DFT results

YGaN<sub>2</sub> (P-4m2, No. 115) was studied in GGA-PBEsol, where its elastic Debye temperature equals 340.5 K.

Within LDA, WPt<sub>2</sub>Cu (P4/mmm, No. 123) is found to have an elastic Debye temperature of 356.8 K.

When SiO2 (amorphous) at ambient pressure is measured, the Debye temperature is 492 K (low-temperature limit). silicon(IV) oxide (SiO<sub>2</sub>) (C222<sub>1</sub>, No. 20) (external pressure of 4 GPa) was studied in r²SCAN, where its elastic Debye temperature equals 414.3 K.

Within GGA-PBEsol, ZrAlC<sub>2</sub> (P4/mmm, No. 123) is found to have an elastic Debye temperature of 669.3 K.

Within GGA-PBEsol, Pb<sub>3</sub>Ge<sub>3</sub>Si<sub>2</sub> (Pmm2, No. 25) is found to have an elastic Debye temperature of 192.0 K.

Li<sub>2</sub>CaSe<sub>2</sub> (P-3m1, No. 164) was studied in GGA-PBEsol, where its elastic Debye temperature equals 354.5 K.

zirconium monosilicide (ZrSi) (Fm-3m, No. 225) was studied in PET-OMAD-S (machine-learned potential), where its elastic Debye temperature equals 352.1 K.

Cs<sub>2</sub>LiGaCl<sub>6</sub> (P-3m1, No. 164) was studied in GGA-PBEsol, where its elastic Debye temperature equals 160.2 K.